DFT results

Task: estimate the r2SCAN+rVV10 result for a free-standing HfO2 slab (parent phase: polar orthorhombic Pca21, orientation: (111), cation layers: 5) (polar axis [001], (1×2) surface cell of 90 Å² with 1 × (F⁻ adsorbed on the P+ surface, F substituted for O on the P− surface)) (remark: not checked against measurements; the k-mesh can miss a band edge).
Answer: ionisation potential at the positive polar surface 6.42 eV, VBM depth below the vacuum level of the negative polar face 7.12 eV, depth of the conduction band minimum below the vacuum level of the positive polar face 2.57 eV, E_ea (negatively polarised face) 3.28 eV and theoretical electronic band gap (counting any surface states) 3.8 eV

Q: What does r2SCAN+rVV10 give for the 180° wall between polar domains on the (10-10) plane of wurtzite BN (zigzag-oriented inversion boundary, IDB* structure)?
A: The mean bond distance around B atoms in the domain interior is 1.563 Å, the average bond length of B at the domain wall is 1.556 Å and the average B bond length at the saddle point of domain-wall motion is 1.545 Å.